| formula | system | functional | remark | thermochemical threshold at 0 K [eV] |
|---|---|---|---|---|
| gas-phase dissociative electron attachment e⁻ + Hguan → CH3CHNC(N(CH3)2)NHCH(CH3)2 + CH3⁻ | parent molecule: N,N'-diisopropyl-N'',N''-dimethylguanidine | r2SCAN-D4//ωB97X-D3(BJ) | not checked against measurements | 2.93 |
| gas-phase reaction e + GaH(OH) → OH⁺ + GaH + 2e | - | B2GP-PLYP-D3(BJ)//ωB97X-D3(BJ) | not checked against measurements | 15.90 |